{"compound": "Ga segregated at the Σ5 (210)[001] symmetric tilt grain boundary in fcc Al", "system": "solute replacing Al at 2.9 Å from the GB plane, coverage of 1 atom per 0.89 nm²", "method": "r²SCAN", "remark": "this method missed its lab check", "segregation energy relative to a substitutional site in bulk Al (negative = favorable segregation) [eV]": -0.02}